First-principles data

We ran mBJ on Bi at the Cu position in CuPN2 (I-42d) (1 in 8) and found that its net spin moment of the cell is 0.001 μB and its largest spin moment on one atom is 0.000 μB.